RhH(CO)₄ adsorbed on the Rh(111) surface precovered with 7.9 × 10^14 CO/cm², A = 1.01 nm²; optB88-vdW//rev-vdW-DF2 (remark: the same calculation in rev-vdW-DF2 missed its lab check on clean surfaces; a bond is so stretched that an adsorbate may be little more than its pieces; a ligand is bound by another atom than usual; a pose with a barely broken bond is lower; an adsorbed state may be short-lived); adsorption energy E_ads (negative = bound): -2.61 eV
SiH3Cl adsorbed on Si-terminated TaSi2(10-12) precovered with 3.9 N(CH3)2 per nm², 1.53 nm² cell; rev-vdW-DF2 (remark: this method missed its lab check on clean surfaces; a pose with a barely broken bond is lower; an adsorbed state may be short-lived); adsorption energy E_ads (negative = bound): -0.32 eV